DFT results

| Compound | System | Method | Remark | Result |
|---|---|---|---|---|
| single gas-phase pair of neutral V and Hg atoms | lowest electronic state found, classical scattering by the repulsive part of the potential, by centre-of-mass energy | scalar-relativistic ωB97M-V | not checked against measurements | σm at 100 eV 4.63 Å²; σm at 300 eV 2.87 Å²; σm at 1000 eV 1.60 Å²; σm at 3000 eV 0.866 Å² |
| single gas-phase pair of neutral P and S atoms | lowest electronic state found, classical scattering by the repulsive part of the potential, by centre-of-mass energy | scalar-relativistic PBE0 | not checked against measurements | σm at 100 eV 3.12 Å²; σm at 300 eV 1.68 Å²; σm at 1000 eV 0.749 Å²; σm at 3000 eV 0.312 Å² |
| single gas-phase pair of neutral K and Rh atoms | lowest electronic state found, classical scattering by the repulsive part of the potential, by centre-of-mass energy | scalar-relativistic MP2 | not checked against measurements; far from CCSD(T), as second order isn't enough | σm at 100 eV 3.79 Å²; σm at 300 eV 2.39 Å²; σm at 1000 eV 1.32 Å²; σm at 3000 eV 0.648 Å² |
| single gas-phase pair of neutral Cr and I atoms | lowest electronic state found, classical scattering by the repulsive part of the potential, by centre-of-mass energy | scalar-relativistic PBE0 | not checked against measurements | σm at 100 eV 4.70 Å²; σm at 300 eV 2.89 Å²; σm at 1000 eV 1.49 Å²; σm at 3000 eV 0.778 Å² |
| an isolated pair of neutral Xe and Os atoms | lowest electronic state found, classical scattering by the repulsive part of the potential, by centre-of-mass energy | scalar-relativistic r2SCAN | not checked against measurements | σm at 100 eV 5.82 Å²; σm at 300 eV 3.82 Å²; σm at 1000 eV 2.20 Å²; σm at 3000 eV 1.24 Å² |
| single gas-phase pair of neutral Mo and Ta atoms | lowest electronic state found, classical scattering by the repulsive part of the potential, by centre-of-mass energy | scalar-relativistic r2SCAN | not checked against measurements | σm at 100 eV 4.61 Å²; σm at 300 eV 3.16 Å²; σm at 1000 eV 1.88 Å²; σm at 3000 eV 1.06 Å² |
| single gas-phase pair of neutral Cu and Hg atoms | lowest electronic state found, classical scattering by the repulsive part of the potential, by centre-of-mass energy | scalar-relativistic r2SCAN | not checked against measurements | σm at 100 eV 4.68 Å²; σm at 300 eV 2.99 Å²; σm at 1000 eV 1.68 Å²; σm at 3000 eV 0.941 Å² |
| single gas-phase pair of neutral Lu and Ir atoms | lowest electronic state found, classical scattering by the repulsive part of the potential, by centre-of-mass energy | scalar-relativistic CCSD(T) | not checked against measurements; less sure, as one determinant describes the pair poorly | σm at 100 eV 5.01 Å²; σm at 300 eV 3.45 Å² |
| single gas-phase pair of neutral Ru and Ba atoms | lowest electronic state found, classical scattering by the repulsive part of the potential, by centre-of-mass energy | scalar-relativistic MP2 | not checked against measurements; less sure, as one determinant describes the pair poorly; far from CCSD(T), as second order isn't enough | σm at 1000 eV 1.99 Å²; σm at 3000 eV 1.08 Å² |
| single gas-phase pair of neutral Si and Ga atoms | lowest electronic state found, classical scattering by the repulsive part of the potential, by centre-of-mass energy | scalar-relativistic Hartree-Fock | not checked against measurements | σm at 100 eV 3.11 Å²; σm at 300 eV 1.81 Å²; σm at 1000 eV 0.923 Å²; σm at 3000 eV 0.427 Å² |
| single gas-phase pair of neutral Ni and Rb atoms | lowest electronic state found, classical scattering by the repulsive part of the potential, by centre-of-mass energy | scalar-relativistic CCSD(T) | not checked against measurements; less sure, as one determinant describes the pair poorly | σm at 100 eV 3.69 Å²; σm at 300 eV 2.35 Å²; σm at 1000 eV 1.34 Å²; σm at 3000 eV 0.692 Å² |
| single gas-phase pair of neutral O and Sn atoms | lowest electronic state found, classical scattering by the repulsive part of the potential, by centre-of-mass energy | scalar-relativistic Hartree-Fock | not checked against measurements | σm at 100 eV 3.14 Å²; σm at 300 eV 1.82 Å²; σm at 1000 eV 0.893 Å²; σm at 3000 eV 0.406 Å² |
| an isolated pair of neutral Sn and La atoms | lowest electronic state found, classical scattering by the repulsive part of the potential, by centre-of-mass energy | scalar-relativistic PBE0 | not checked against measurements | σm at 100 eV 6.06 Å²; σm at 300 eV 3.77 Å²; σm at 1000 eV 2.11 Å²; σm at 3000 eV 1.13 Å² |
| single gas-phase pair of neutral F and Nb atoms | lowest electronic state found, classical scattering by the repulsive part of the potential, by centre-of-mass energy | scalar-relativistic MP2 | not checked against measurements | σm at 100 eV 2.68 Å²; σm at 300 eV 1.65 Å²; σm at 1000 eV 0.845 Å² |
| single gas-phase pair of neutral Mg and Cs atoms | lowest electronic state found, classical scattering by the repulsive part of the potential, by centre-of-mass energy | scalar-relativistic Hartree-Fock | not checked against measurements | σm at 100 eV 4.43 Å²; σm at 300 eV 2.42 Å²; σm at 1000 eV 1.20 Å²; σm at 3000 eV 0.560 Å² |
| single gas-phase pair of neutral Kr and Ir atoms | lowest electronic state found, classical scattering by the repulsive part of the potential, by centre-of-mass energy | scalar-relativistic CCSD(T) | not checked against measurements; less sure, as one determinant describes the pair poorly | σm at 100 eV 4.97 Å²; σm at 300 eV 3.25 Å²; σm at 1000 eV 1.86 Å²; σm at 3000 eV 1.02 Å² |
| single gas-phase pair of neutral Na and Nb atoms | lowest electronic state found, classical scattering by the repulsive part of the potential, by centre-of-mass energy | scalar-relativistic ωB97M-V | not checked against measurements | σm at 100 eV 3.44 Å²; σm at 300 eV 1.90 Å²; σm at 1000 eV 0.949 Å²; σm at 3000 eV 0.441 Å² |
| single gas-phase pair of neutral Si and Br atoms | lowest electronic state found, classical scattering by the repulsive part of the potential, by centre-of-mass energy | scalar-relativistic Hartree-Fock | not checked against measurements | σm at 100 eV 3.71 Å²; σm at 300 eV 2.07 Å²; σm at 1000 eV 1.02 Å²; σm at 3000 eV 0.470 Å² |
| an isolated pair of neutral K and V atoms | lowest electronic state found, classical scattering by the repulsive part of the potential, by centre-of-mass energy | scalar-relativistic MP2 | not checked against measurements; less sure, as one determinant describes the pair poorly | σm at 100 eV 3.32 Å²; σm at 300 eV 1.90 Å²; σm at 1000 eV 0.956 Å²; σm at 3000 eV 0.441 Å² |
| an isolated pair of neutral Cr and Ni atoms | lowest electronic state found, classical scattering by the repulsive part of the potential, by centre-of-mass energy | scalar-relativistic MP2 | not checked against measurements; less sure, as one determinant describes the pair poorly; far from CCSD(T), as second order isn't enough | σm at 100 eV 2.98 Å²; σm at 300 eV 1.88 Å²; σm at 1000 eV 1.03 Å²; σm at 3000 eV 0.542 Å² |
| an isolated pair of neutral Cl and Re atoms | lowest electronic state found, classical scattering by the repulsive part of the potential, by centre-of-mass energy | scalar-relativistic ωB97M-V | not checked against measurements | σm at 100 eV 4.11 Å²; σm at 300 eV 2.58 Å²; σm at 1000 eV 1.38 Å²; σm at 3000 eV 0.712 Å² |
| an isolated pair of neutral V and Bi atoms | lowest electronic state found, classical scattering by the repulsive part of the potential, by centre-of-mass energy | scalar-relativistic MP2 | not checked against measurements; less sure, as one determinant describes the pair poorly | σm at 100 eV 5.00 Å²; σm at 300 eV 3.08 Å²; σm at 1000 eV 1.66 Å²; σm at 3000 eV 0.891 Å² |
| an isolated pair of neutral Na and Cu atoms | lowest electronic state found, classical scattering by the repulsive part of the potential, by centre-of-mass energy | scalar-relativistic ωB97M-V | not checked against measurements | σm at 100 eV 2.73 Å²; σm at 300 eV 1.59 Å²; σm at 1000 eV 0.750 Å²; σm at 3000 eV 0.345 Å² |
| single gas-phase pair of neutral Ar and Ru atoms | lowest electronic state found, classical scattering by the repulsive part of the potential, by centre-of-mass energy | scalar-relativistic PBE0 | not checked against measurements | σm at 100 eV 3.87 Å²; σm at 300 eV 2.39 Å²; σm at 1000 eV 1.27 Å²; σm at 3000 eV 0.620 Å² |
| single gas-phase pair of neutral Te and Pb atoms | lowest electronic state found, classical scattering by the repulsive part of the potential, by centre-of-mass energy | scalar-relativistic r2SCAN | not checked against measurements | σm at 100 eV 6.08 Å²; σm at 300 eV 4.02 Å²; σm at 1000 eV 2.35 Å²; σm at 3000 eV 1.31 Å² |
| single gas-phase pair of neutral S and Ni atoms | lowest electronic state found, classical scattering by the repulsive part of the potential, by centre-of-mass energy | scalar-relativistic LDA | not checked against measurements | σm at 100 eV 2.80 Å²; σm at 300 eV 1.74 Å²; σm at 1000 eV 0.916 Å²; σm at 3000 eV 0.432 Å² |
| an isolated pair of neutral P and Pd atoms | lowest electronic state found, classical scattering by the repulsive part of the potential, by centre-of-mass energy | scalar-relativistic CCSD(T) | not checked against measurements | σm at 100 eV 3.61 Å²; σm at 300 eV 2.30 Å²; σm at 1000 eV 1.19 Å²; σm at 3000 eV 0.575 Å² |
| single gas-phase pair of neutral Li and Cd atoms | lowest electronic state found, classical scattering by the repulsive part of the potential, by centre-of-mass energy | scalar-relativistic PBE0 | not checked against measurements | σm at 100 eV 2.12 Å²; σm at 300 eV 1.09 Å²; σm at 1000 eV 0.464 Å²; σm at 3000 eV 0.186 Å² |
| single gas-phase pair of neutral Na and Au atoms | lowest electronic state found, classical scattering by the repulsive part of the potential, by centre-of-mass energy | scalar-relativistic Hartree-Fock | not checked against measurements | σm at 100 eV 3.81 Å²; σm at 300 eV 2.28 Å²; σm at 1000 eV 1.17 Å²; σm at 3000 eV 0.584 Å² |
| single gas-phase pair of neutral Ar and In atoms | lowest electronic state found, classical scattering by the repulsive part of the potential, by centre-of-mass energy | scalar-relativistic LDA | not checked against measurements | σm at 100 eV 4.37 Å²; σm at 300 eV 2.57 Å²; σm at 1000 eV 1.35 Å²; σm at 3000 eV 0.663 Å² |
| single gas-phase pair of neutral K and Pb atoms | lowest electronic state found, classical scattering by the repulsive part of the potential, by centre-of-mass energy | scalar-relativistic LDA | not checked against measurements | σm at 100 eV 4.95 Å²; σm at 300 eV 2.98 Å²; σm at 1000 eV 1.59 Å²; σm at 3000 eV 0.820 Å² |
| an isolated pair of neutral Li and Pt atoms | lowest electronic state found, classical scattering by the repulsive part of the potential, by centre-of-mass energy | scalar-relativistic ωB97M-V | not checked against measurements | σm at 100 eV 2.09 Å²; σm at 300 eV 1.16 Å²; σm at 1000 eV 0.533 Å²; σm at 3000 eV 0.227 Å² |